Calculated properties

Calculations on the tungsten–hydrogen complex (W(Hf)–Hᵢ) in baddeleyite-type HfO₂ (charge -1, spin 1, about C1 symmetry, nucleus: O with 2 Hf at 2.02 to 2.10 Å, 1 W at 2.04 Å and 1 H at 2.13 Å, 2.04 Å from the atom with the most spin) with r2SCAN on HSE06 geometries (remark: in a test radical the isotropic part was over 25% off the all-electron value) yield an isotropic hyperfine parameter a for ¹⁷O of -1.40 MHz and an anisotropic ¹⁷O hyperfine coupling constant b (A∥ = a + 2b) of -2.33 MHz.

Calculations on brittle cleavage along a (001) sheet of Ir solutes occupying Mo lattice sites in MoSi₂ (I4/mmm, No. 139) (C11b structure, 2.44 Ir per nm² or 1 per 4 primitive cells of the plane, neutral cell, cut between atomic planes 1.33 Å apart, with Si outermost on both sides) with DFT (r2SCAN) yield a rigid decohesion energy at an opening of 0.25 Å of 0.383 J/m², a rigid decohesion energy at an opening of 0.45 Å of 0.985 J/m², a rigid decohesion energy at an opening of 0.56 Å of 1.347 J/m², a rigid decohesion energy at an opening of 0.65 Å of 1.645 J/m², a rigid decohesion energy at an opening of 0.9 Å of 2.426 J/m² and a rigid decohesion energy at an opening of 1.4 Å of 3.509 J/m².

Calculations on a Cl atom (in Cl3HOTa; bonded to Ta; Cl-Ta 2.38 Å; one of 2 alike) of the adsorbed product of the step O-TaCl4* + H2O → O-TaCl3(OH)* + HCl (earlier: TaCl5 binds at O-H and loses Cl as HCl) on α-cristobalite SiO₂(101) slab with single (Q3) silanols at a coverage of 4.9 nm⁻² (coverage 0.61 per nm²) with HSE06 ΔSCF on r2SCAN+rVV10 geometries (remark: not checked against measurements; the product may have lower forms) yield a Cl 2p3/2 binding energy shift with respect to the mean Cl bonded to Ta in the free TaCl₅ molecule (5 atoms) of -1.19 eV.

With HSE06-D3(BJ)//r2SCAN+rVV10, we obtain for the etch step (*N)2SiF2 + HF(g) → (*N)SiF3 + *NH (HF breaking the Si-N back bond; once the site has reacted with 1 HF) on a-Si₃N₄ surface model with 4.3 NH₂ sites and 4.3 NH sites per nm² (at the Si that starts bonded to F at 1.59, F at 1.61, N at 1.73 and N at 1.75 Å, whose 1.73 Å bond breaks, 1.16 nm² cell) (remark: not checked against measurements; a proton is already shared or passed in the adsorbed state; one patch of a glass that a learned potential made; one site of one small amorphous model; the surface is metastable, as it has a lower form) a pre-reaction adsorption energy (negative = favorable) of -0.66 eV.

Calculations on the reaction Si2Cl6(g) → Si2Cl5* + Cl* (dissociative adsorption) at the two atoms of one dimer (bare Ge and bare Ge) on Ge(001)-(2×1):H surface, apart from the reacting sites (2.56 nm² cell) with HSE06-D3(BJ)//r2SCAN+rVV10 (remark: r2SCAN+rVV10 missed its lab check on barriers; a barrierless path may exist) yield an activation energy from the adsorbed state of 0.44 eV, an E_TS relative to separated reactants of -0.33 eV, a reverse activation energy of 1.91 eV and an overall reaction barrier, maximum energy rise from any state to a subsequent state of 0.44 eV.

With hybrid DFT (HSE06), we obtain for an O vacancy near the interface of HfO2/SiO2 on Si0.75Ge0.25(001) strained to Si (1.3 Å into the amorphous SiO2 from interface 1, the upper (001) face of Si0.75Ge0.25 against SiO2, at a site bonded to 2 Si) (remark: one site in one model; a metastable level; not converged with the cell's size; this method missed its lab check) an E_t − E_v (+2/+1), Si₀.₇₅Ge₀.₂₅ of 0.16 eV, a thermodynamic transition level (+2/+1), energy below the conduction band edge of Si₀.₇₅Ge₀.₂₅ of 0.76 eV, a defect level (+2/+1) above E_V of a-SiO₂ of 4.28 eV, a (+2/+1) charge transition level below the CBM of amorphous SiO₂ of 3.19 eV, a defect level (+2/+1) above E_V of a-HfO₂ of 3.61 eV and a (+2/+1) charge transition level below the CBM of amorphous HfO₂ of 1.95 eV.

Calculations on sigma-5 (310)[001] symmetric tilt grain boundary in fcc Ir with Ge impurity (substituting on the most open Ir site, one solute atom per 0.94 nm²) with DFT (r2SCAN) (remark: this method missed its lab check) yield a segregation energy relative to a substitutional site in bulk Ir (negative = favorable segregation) of -0.58 eV.

Calculations on mercury incorporated on the aluminum sublattice (Hg(Al)) in wurtzite AlN (charge 0, spin 1/2, about C3v symmetry, nucleus: N with 4 Al at 1.91 to 1.92 Å, 5.25 Å from the atom with the most spin) with hybrid DFT (HSE06) yield an a_iso(¹⁴N) of 4.79 MHz, an axial part b of the ¹⁴N hyperfine interaction (A∥ = a_iso + 2b) of 1.42 MHz, an e²Qq/h (¹⁴N) of 0.22 MHz, an asymmetry parameter of the electric-field-gradient (EFG) tensor of 0.00, a ∫(ρ↑ − ρ↓) dV over the atom's Voronoi cell of 0.027 electrons and a N_s↑ − N_s↓ in the atom's PAW sphere of 0.002 electrons.

Calculations on an ordered monolayer of the phosphonic acid C12H27O3P (R-PO(OH)2 → RPO3H* + ½ H2, R = dodecyl) on bare Ru(101̄0) surface (4.36 molecules per nm², 1 per cell) with optB88-vdW on rev-vdW-DF2 geometries (remark: not checked against measurements; noisy by about 0.05 eV) yield a bare-surface work function Φ_0 of 5.04 eV.

Calculations on Mn on the Cu sublattice at the coincidence-matched interface of Al-terminated θ-CuAl₂(001) and bilayer graphene (one solute atom per 1.08 nm², matched at 3:20 surface cells, rotated by 15°, graphene strained by 3.5% and -0.4%) with RPBE+D4 (remark: the same calculation in r2SCAN missed its lab check; an idealized interface, with no sites tried inside the graphene; its dispersion energy is unsure; its electronic state is unsure) yield a Rice-Wang change in work of separation per solute atom, solute on the CuAl₂ fracture surface (negative if embrittling) of -0.04 eV.

Calculations on an O atom (bonded to 3 In; 3.51 Å from the defect) at interstitial H (charge -1; as a hydroxyl; nearest metals In at 2.5 Å, Ga at 2.6 Å, In at 2.6 Å, In at 2.7 Å and In at 3.3 Å) in non-crystalline In-Ga oxide of metal composition In:Ga = 2:1 with DFT (r2SCAN) (remark: such values missed their lab check; a learned potential made the glass; metals trap two of the electrons, and in HSE06 such forms are almost never as stable as charge +1) yield a ¹⁷O quadrupolar coupling constant C_Q of 4.32 MHz and an EFG tensor asymmetry of 0.39.

With DFT (r2SCAN), we obtain for a freestanding nanowire (growth direction [001], diameter 0.44 nm) of HfAl₃ (I4/mmm, No. 139) (D022 structure, 8 atoms per repeat, as Al6Hf2) (remark: not checked against measurements; partly reconstructed from the ideal cut; magnetic here, unlike the bulk, perhaps spuriously) an E − E_bulk per atom at 0 K of 1.902 eV atom⁻¹ and a (E − E_bulk)/A at 0 K (A the nominal surface area) of 1.98 J/m².

With HSE06 ΔSCF on r2SCAN+rVV10 geometries, we obtain for a C atom (bonded to 2 H, N and C; one of 4 alike) of intact adsorbed Zr(NEtMe)4 on hydroxylated monoclinic ZrO2(-111), with 4.5 bridging OH per nm² (coverage 0.75 per nm²) (remark: not checked against measurements; a bond of the surface opens) a C 1s binding energy shift relative to the C bonded to 2 H, N and C in Zr(NEtMe)4 vapor of -0.91 eV.

With HISS, we obtain for Sn on As's site in zinc-blende GaAs (F-43m) (net spin 1 μB at charge 0 and 0 μB at charge -1) (remark: such values missed their lab check) a vertical PL energy, conduction band electron captured by the defect at q = 0 of 1.18 eV and a vertical excitation energy from the VBM to the defect level, initial charge state 0 of 0.54 eV.

Calculations on a Ga atom (neighbours O at 1.84, 1.86 and 1.96 Å; nearest metal Zn at 2.74 Å; 1.85 Å from the defect) with the most spin in its sphere at an O vacancy holding one H (charge 0; as H on metal; the missing O was bonded to 2 Ga and 1 Zn; nearest metals Zn at 1.6 Å, Ga at 1.9 Å, Ga at 2.7 Å, Zn at 2.8 Å and Zn at 3.6 Å) in reduced-density amorphous InGaZnO₄ (ρ = 5.24 g cm⁻³) with LAK on r2SCAN geometries (remark: a learned potential made the glass; this form is never the stable one in HSE06) yield a N_s↑ − N_s↓ in the atom's PAW sphere of 0.138 electrons, a l = 1 projected spin population in the atom's PAW augmentation sphere of 0.123 electrons and a local d spin magnetization in the PAW sphere of 0.002 electrons.

With r2SCAN+rVV10, we obtain for the band of the N-C stretch of CH2 bonded to C and N (mixed with the C-C stretch of CH3 bonded to C; the lower in wavenumber of 2 such; 2 modes per cell) at the reacting site after the step Hf(NEtMe)4 → Hf(NEtMe)3* + NEtMe* on pristine Si(100) in the p(2×2) asymmetric-dimer structure (1.2 nm² cell) (remark: the product may have lower forms) a mean bond length ⟨r⟩ of the stretching bonds of 1.480 Å, a Cartesian interatomic force constant along the bond of 15.4 eV/Å² and a contrib. of named motion to band of 44 %.

With r2SCAN+rVV10, we obtain for antipolar orthorhombic (Pbca) HfO2 with In on 6.25% of the cation sites and compensating vacancies on 1.56% of the O sites (clamped to the polar phase's (111) plane at +2% biaxial strain, in its own lowest orientation, one quasi-random Hf30In2O63 cell) a cell volume divided by the number of cation sites of 33.84 Å3 and a mean in-plane stress (tensile positive) of 7.6 GPa.

Calculations on a free-standing 1.91 nm thick (110) film of OsAl (Pm-3m) (9 atomic layers, 300 K, current along [1-10]) with DFT (r2SCAN) (remark: not checked against measurements) yield a width-normalised Sharvin conductance G_Sh/W of 23.7 G₀/nm, an area-specific ballistic conductance G_bal/A of 0.963 ×10¹⁵ S/m², a conductance per unit cross section relative to bulk in the ballistic limit of 0.709 and a σ/σ_bulk (same constant τ) of 0.533.

Calculations on the reaction Si-C + H2 → Si-H + H-C of one molecule with one Si-C bond in amorphous hydrogenated silicon carbonitride (a-SiCN:H) containing 21 at.% hydrogen (Si₄₆N₃₂C₂₆H₂₈ model) (at one 2.09 Å bond picked for a low transition state, with the attacked Si bonded to 2 N and 2 C, and the leaving C to 1 H and 3 Si at angles of 101°, 111° and 129° to the bond) with r2SCAN on r2SCAN+rVV10 geometries (remark: barely checked against measurements; the glass is a bond-switching model; other bonds change too; this glass's gap and easiest reactions may be those of defects; probably about 0.2 eV too low, to judge by coupled cluster on molecules) yield a TS energy (relative to the isolated molecule and bare glass) of 1.63 eV and an activation energy relative to the molecule's lowest-energy state next to the bond of 0.74 eV.

With DD-r2SCAN, we obtain for Y on La's site next to interstitial O in hexagonal La2O3 (P-3m1) (in its lowest form at each charge) (remark: not checked against measurements) a lowest eigenvalue of the elastic dipole tensor in charge state +2, with the Fermi level at the VBM (positive for lattice expansion) of 10.7 eV, a median eigenvalue of P_ij for q = +2 and E_F = E_v (positive = lattice expansion) of 11.0 eV and a largest principal value of the elastic dipole tensor in charge state +2 with the Fermi level at the VBM (positive for lattice expansion) of 13.4 eV.

With LAK on r2SCAN geometries, we obtain for an In atom (bonded to 6 O; 3.81 Å from the defect) at interstitial H (charge -1; as H on metal; nearest metals Ga at 1.8 Å, In at 2.0 Å, In at 2.7 Å, Ga at 3.2 Å and In at 3.4 Å) in non-crystalline In-Ga oxide of metal composition In:Ga = 1:2 (remark: such values missed their lab check, which had only other elements; a learned potential made the glass; usually not the lowest form at this charge) a quadrupole coupling constant C_Q of ¹¹⁵In of -92 MHz.

With DD-RSH-CAM, we obtain for gold incorporated on the antimony sublattice (Au(Sb)) in stibnite Sb₂S₃ (Pnma, No. 62) (on the 4c site with 6 S neighbours at a mean 2.84 Å) (remark: a charge may not be stable) an emission FWHM at 300 K for electron capture in charge state -1 of 0.43 eV.

With ωB97M-V/C-PCM//B3LYP-D4, we obtain for the aqueous cleavage of the Zn-O bond of Zn(OH)(H2O)2-OZn(OH)(H2O)2 (a cluster model of an oxide of In, Ga, Zn or Sn, such as IGZO or ITO) by HF with H3O⁺ (3 further explicit waters, etchant at 1 mol/L, its parts already together, a path on which the metal first binds the new group) (remark: this method missed its lab check; the change with temperature is unreliable; the metal has fewer neighbors than in many solids, so may react far more easily than its film; the metal may hold too few waters; ωB97M-V's barriers on metals are below measured ones; forms with a further bridge, which can be much lower, were left out) a per-bond log10 TST rate (rate in s⁻¹) for 1 M preassociated etchant at T = 80 °C of 7.7.

Calculations on a missing O atom near the interface of SiO₂ on a relaxed Si₀.₅Ge₀.₅(001) substrate (0.0 Å into the amorphous SiO2 from interface 1, at a site bonded to 2 Si) with hybrid DFT (HSE06) (remark: one site in one model; one charge is only metastable; this method missed its lab check) yield a defect level (0/-2) above E_V of a-SiO₂ of 6.56 eV, a (0/-2) charge transition level below the CBM of amorphous SiO₂ of 0.92 eV, an E_t − E_v (-1/-2), Si₀.₅Ge₀.₅ of 1.18 eV, a thermodynamic transition level (-1/-2), energy below the conduction band edge of Si₀.₅Ge₀.₅ of -0.25 eV, a defect level (-1/-2) above E_V of a-SiO₂ of 5.46 eV and a (-1/-2) charge transition level below the CBM of amorphous SiO₂ of 2.02 eV.

With RPBE, we obtain for LiIr3 (Imm2) (remark: not checked against measurements) a resistivity–mean free path product for transport along a, constant-λ approximation of 5.66 ×10⁻¹⁶ Ω m², a ρ₀λ product along b (constant mean free path approximation) of 11.1 ×10⁻¹⁶ Ω m², a c-axis ρ₀λ figure of merit in the constant-mean-free-path approximation of 8.79 ×10⁻¹⁶ Ω m² and a direction-averaged ρ₀λ product (constant mean free path approximation) of 7.89 ×10⁻¹⁶ Ω m².

Calculations on an ordered monolayer of the thiol C10H5F17S (R-SH → RS* + ½ H2, R = 1H,1H,2H,2H-perfluorodecyl) on uncoated ZrN(100) substrate (3.82 molecules per nm², 2 per cell) with r2SCAN+rVV10 on rev-vdW-DF2 geometries (remark: not checked against measurements) yield an average reaction energy per adsorbate (uncoated surface and gas as reference, negative = favourable) of -2.80 eV and a bare-surface work function Φ_0 of 2.29 eV.

With HISS, we obtain for the titanium–vacancy complex (Ti(Si)–V(Si)) in 4H-SiC (on the hexagonal site of Si and the quasi-cubic site of Si, net spin 3 μB at charge -1 and 2 μB at charge -2) (remark: the same atoms are lower as another defect; the spin is unsure; other motions may carry the capture; the carrier moves to other atoms on the way, and a lower barrier may exist; such barriers missed their lab check, and real ones can be far lower) a nonradiative electron capture barrier in the Marcus approximation, charge state -1 before capture of 0.33 eV.

Calculations on the etch reaction of Si(SiH₃)₂F-SiH₃ with NH₄⁺/F⁻ (silicon cluster model, Si-Si bond breaking, aqueous) (3 further explicit waters, etchant at 1 mol/L, its parts already together, associative path) with ωB97M-V/SMD//B3LYP-D4 (remark: this method missed its lab check; B3LYP-D4 and ωB97M-V disagree, so the saddle may be misplaced) yield a free energy of activation ΔG_act (25 °C, max. rise from reactants or any prior minimum) of 75.4 kJ/mol and a per-bond log10 TST rate (rate in s⁻¹) for 1 M preassociated etchant at T = 25 °C of -0.4.

With LAK on r2SCAN geometries, we obtain for an O atom (bonded to 3 Ga; 3.26 Å from the defect) at interstitial H (charge +1; as a hydroxyl; nearest metals Ga at 2.4 Å, Zn at 2.5 Å, Ga at 3.0 Å, Ga at 3.1 Å and Ga at 3.2 Å) in non-crystalline Ga-Zn oxide of metal composition Ga:Zn = 5:1 (remark: such values missed their lab check; a learned potential made the glass) a ¹⁷O quadrupolar coupling constant C_Q of 4.84 MHz.

Calculations on wz-GaN with a cation-site In concentration of 8.33% ((0001) film at -2% biaxial strain, one quasi-random Ga44In4N48 cell, uniform polarization reversal through the layered hexagonal structure) with HSE06 on r2SCAN+rVV10 geometries (remark: not checked against measurements) yield a ferroelectric switching barrier of 652.0 meV per formula unit.

Calculations on a substitutional chlorine impurity (Cl_O) in an amorphous oxide of Ga and Zn in the atomic ratio 1:5 (at an O site originally bonded to Ga at 1.80 Å, Ga at 1.82 Å, Zn at 1.96 Å) with HISS (remark: a learned potential made the glass; not checked against measurements; one site in one model; one of its charges may have a lower form; the ion has left its site, so it's more like an interstitial near a neutral vacancy; includes a lasting rearrangement of the glass) yield a charge-state transition level (1+/1−) under the CBM of -0.18 eV.

With transition-state theory on RPBE with r2SCAN+rVV10's prefactor, we obtain for a P monomer on bare NiAl(110) (remark: the same calculation in r2SCAN+rVV10 missed its lab check on barriers) a site-to-site jump frequency per path along the easiest direction at 25 °C of 180 s⁻¹, a site-to-site jump frequency per path along the easiest direction at 100 °C of 24000 s⁻¹, a site-to-site jump frequency per path along the easiest direction at 250 °C of 6.2e+06 s⁻¹ and a site-to-site jump frequency per path along the easiest direction at 400 °C of 1.4e+08 s⁻¹.